formula  symmetry  method  computed band gap [eV]
Ba3Ir2NbO9  P63/mmc  r2SCAN  0.19